DFT-PBEsol gives the band of the N-C stretch of CH3 bonded to N (mixed with the C-C stretch of CH3 bonded to C; one mode per cell) at the reacting site before the step O-Hf(NEtMe)(OH)2* + H2O → O-Hf(OH)3* + HNEtMe (earlier: Hf(NEtMe)4 binds at O-H and loses NEtMe as HNEtMe, then H2O replaces the grafted group's NEtMe with OH, releasing HNEtMe (twice)) on (101)-oriented alpha-cristobalite SiO<sub>2</sub> with 4.9 Q3 Si-OH surface sites per nm² (1.6 nm² cell) (remark: not checked against measurements) an infrared intensity per cell for polarization perpendicular to the surface of 130 km/mol. ωB97M-V//ωB97X-D3(BJ) gives the gas-phase ligand exchange Zn(C2H5)2 + Al(N(CH3)2)3 → Zn(N(CH3)2)(C2H5) + Al(N(CH3)2)2(C2H5) (remark: not checked against measurements) an enthalpy change from reactants to products at 298 K of 49.9 kJ mol⁻¹, a Gibbs free energy change for the reaction at 100 °C and 1 bar of 39.9 kJ mol⁻¹, a Gibbs free energy change for the reaction at 200 °C and 1 bar of 37.6 kJ mol⁻¹, a Gibbs free energy change for the reaction at 300 °C and 1 bar of 35.2 kJ mol⁻¹ and a Gibbs free energy change for the reaction at 400 °C and 1 bar of 32.9 kJ mol⁻¹. DFT-PBEsol gives a-Ni<sub>72</sub>Al<sub>18</sub>N<sub>10</sub> (melt-quenched, begun with parallel moments) (remark: a learned potential made the glass) a density of states at the Fermi energy N(E<sub>F</sub>) of 0.78 states/(eV atom). HSE06 ΔSCF on r²SCAN geometries gives the O atom (of those within 4 Å) whose 1s level changes most at an O vacancy holding one H (charge -1; with two electrons trapped on metals) in amorphous In-Ga mixed oxide with a molar In-to-Ga ratio of 1:2 (remark: not checked against measurements; a learned potential made the glass; without the cell's charged background, about 0.2 eV higher per unit of positive charge; some sites may ionize in a larger cell; some sites aren't minima in HSE06; some sites include a lasting rearrangement of the glass; most sites are probably less stable than at charge +1) an O 1s core-level shift (CLS) from the mean O 1s binding energy of the defect-free film, averaged over the 8 sites with 1 In and 2 Ga nearest neighbours of -0.10 eV.